DFT results

SnGe4STe4 in Cm, neutral Sn-on-Ge antisite (site 4 of 4), 30-atom cell, from the pure elements by PET-OMat-S (machine-learned potential) (remark: doubtful: it includes the strain energy of another functional's geometry) → ΔE$_{f}$ -0.35 eV
SnSSe in No. 186, ultrathin sheet, 1L by MS2 (remark: doubtful) → conduction band minimum below the vacuum level 5.24 eV